Calculated properties

Compound, Case, Method, Remark, Core-level Ru 3d5/2 binding-energy shift (relative to the substrate's own line) [eV]
clean RuAl(110) slab, "surface Ru atom (bonded to 6 Al and 4 Ru, and to S of the adsorbate; 0.1 Å above the adsorbate-free surface's top heavy atom; one of 2 alike) beside reacted COS (split into CO (on Ru) and S (on Al and Ru)), adsorbate coverage of 1.00 per nm²", RPBE ΔSCF on r2SCAN+rVV10 geometries, "its lab check passed, but had no case like this; other products may be lower", 0.30